CsIrS2 (space group P-3m1, no. 164) by DFT (r2SCAN) (remark: without LO-TO splitting) → maximum zone-center phonon frequency (no LO-TO splitting) 342 cm-1
Hg3PClI2 (space group Pm) by PET-MAD-S 1.6 (machine-learned potential) (remark: without LO-TO splitting) → maximum zone-center phonon frequency (no LO-TO splitting) 329 cm-1
ScMoN3 (space group Ama2, no. 40), (100) plane strained biaxially by +1.5% by hybrid DFT (HSE06) (remark: without LO-TO splitting) → maximum zone-center phonon frequency (no LO-TO splitting) 950 cm-1
NaBiS2 (space group R-3m, no. 166), lattice parameters set to CuBiS2 values by DFT (r2SCAN) (remark: without LO-TO splitting) → maximum zone-center phonon frequency (no LO-TO splitting) 535 cm-1
CsCl-type CaTe by DFT-PBEsol (remark: without LO-TO splitting) → maximum zone-center phonon frequency (no LO-TO splitting) 90 cm-1
C3BrN (space group P2_1/m, no. 11), lattice parameters set to C3ClN values by rVV10 (remark: doubtful: it relaxed to a cell whose proportions differ from the given one's by over 8%; without LO-TO splitting) → maximum zone-center phonon frequency (no LO-TO splitting) 2239 cm-1
alpha′-Ag3In (space group Pm-3m, no. 221), +1.12% [001]/[110] shear strain by hybrid DFT (HSE06) (remark: without LO-TO splitting) → maximum zone-center phonon frequency (no LO-TO splitting) 145 cm-1
Be2PdO4 (space group Cmmm, no. 65) by DFT-PBEsol (remark: without LO-TO splitting) → maximum zone-center phonon frequency (no LO-TO splitting) 732 cm-1
WO3 (space group P-42_1m, no. 113), (100) biaxial strain, ε_∥ = -2.25%, ε_⊥ = 0 by PET-OMat-S (machine-learned potential) (remark: without LO-TO splitting) → maximum zone-center phonon frequency (no LO-TO splitting) 995 cm-1
Ti2Ta5Hf (space group I4/mmm, no. 139) by DFT-PBEsol (remark: without LO-TO splitting) → maximum zone-center phonon frequency (no LO-TO splitting) 208 cm-1
Ni2CuIn3 (space group P-3m1, no. 164) by PET-OMat-S (machine-learned potential) (remark: without LO-TO splitting) → maximum zone-center phonon frequency (no LO-TO splitting) 172 cm-1
CsPdBr3 (space group C2/m, no. 12), (100) plane strained biaxially by +4.5% by DFT-PBEsol (remark: without LO-TO splitting) → maximum zone-center phonon frequency (no LO-TO splitting) 265 cm-1
ordered Ta0.2Nb0.8 (space group R-3m, no. 166) by hybrid DFT (HSE06) (remark: without LO-TO splitting) → maximum zone-center phonon frequency (no LO-TO splitting) 192 cm-1
WPt2 (space group Immm), +2% biaxial strain in the (001) plane by DFT-PBEsol (remark: without LO-TO splitting) → maximum zone-center phonon frequency (no LO-TO splitting) 192 cm-1
HfPdZn2 (space group F-43m) by DFT (LDA) (remark: without LO-TO splitting) → maximum zone-center phonon frequency (no LO-TO splitting) 187 cm-1
RbKZnSn (space group P2_1/m, no. 11) by DFT (LDA) (remark: without LO-TO splitting) → maximum zone-center phonon frequency (no LO-TO splitting) 242 cm-1